L12 MnZn3, with the lattice vectors of TiZn3 by DFT (PBEsol) → Debye temperature from elastic constants 302.9 K
Na2Nb2O3S3 (R3, no. 146) by SevenNet-l3i5 (machine-learned potential) (remark: without LO-TO splitting) → top zone-centre optical mode 708 cm⁻¹
BiS2Si2V (P4mm, no. 99) by DFT (PBEsol) (remark: doubtful: it includes the strain energy of another functional's geometry) → heat of formation -0.23 eV atom⁻¹
SiGe (R-3m), +0.5% uniaxial strain along [0001] by DFT (LDA) → lattice parameter a 3.898 Å, c-axis length 19.16 Å, theoretical density 3.980 g/cc, mean NN distance 2.364 Å, shortest center-to-vertex distance in the Si coordination polyhedron 2.339 Å, first-shell Si bond distance (max.) 2.388 Å
F6Mg2Sr (P-3m1, no. 164) by SevenNet-l3i5 (machine-learned potential) → lowest optical-branch frequency at the BZ center (negative for an imaginary mode) -82.37 cm⁻¹
otavite (cadmium carbonate) by PBE0@PBE → computed band gap 5.18 eV
GaN2Y (P3m1, no. 156), under biaxial strain of -2.4% in the (0001) plane by PET-OMat-S (machine-learned potential) → cell volume per atom 14.8 A^3/atom
In8P3As5 (P2) by GFN1-xTB (tight binding) → bulk modulus B_0 58 GPa
B1 strontium telluride, under biaxial strain of -1.2% in the (111) plane by DFT (PBEsol) → lattice parameter a 6.579 Å, theoretical density 5.022 g/cc, mean NN distance 3.289 Å, shortest center-to-vertex distance in the Te coordination polyhedron 3.289 Å, first-shell Te bond distance (max.) 3.289 Å, strain perpendicular to the (111) plane 1.111 % [lab value: unstrained SrTe (cF8, Fm-3m): a = 6.66 Å; unstrained SrTe (rock-salt, Fm-3m): density = 4.83 g/cm³]
AsLi2PS6 (Cm, no. 8), (100)-plane biaxial strain: +3%, cell clamped out of plane by GLLB-SC (remark: doubtful) → hole effective mass (harmonic mean over directions) 1.191 m_0
titanium disulfide (P-3m1, no. 164) by GFN1-xTB (tight binding) (remark: doubtful: it relaxed to a cell whose proportions differ from the given one's by over 8%) → N(E) within ~0.2 eV of E_F 0.361 states/eV per atom, average band velocity magnitude at E_F 1.003 10⁵ m/s
SSeZn2 (P3m1, no. 156), +1% [11-20] uniaxial strain by r2SCAN+D3(BJ)-ATM → lowest optical-branch frequency at the BZ center (negative for an imaginary mode) 46.33 cm⁻¹, average ε_∞ 5.838, n_avg (long-wavelength limit, mean over directions) 2.416
NbO6Sr2Zr (P4/mmm, no. 123), relaxed from P4/mmm by AM05 → N(E) within ~0.2 eV of E_F 0.209 states/eV per atom
TiSiO4 (Cmmm), -1% uniaxial strain along [001] by DFT (PBE) → cell volume per atom 9.3 A^3/atom
4H-silicon carbide, -1.6% [0001] uniaxial strain by DFT (PBEsol) → strain averaged over the two transverse directions 0.162 %
CsKMgSe2 (P-4m2, no. 115), with the lattice vectors of CsKMgTe2 by DFT (LDA) (remark: doubtful) → hole effective mass (harmonic mean over directions) 1.753 m_0